* HfO4Sn (space group #15): Boltzmann equation in the hybrid HSE06 coherence (tunnelling) conductivity normalised to total κL at 300 K (HSE06 + BTE) 8.34 %, lattice thermal conductivity anisotropy ratio κ_max/κ_min at 300 K (BTE, HSE06) 1.72, lowest principal lattice thermal conductivity (LTC) at 300 K from an HSE06 phonon BTE calculation 3.95 W m-1 K-1, mean relative phonon linewidth at 300 K (BTE, HSE06) 2.67 %, directionally averaged HSE06 κL at 300 K 5.7 W m-1 K-1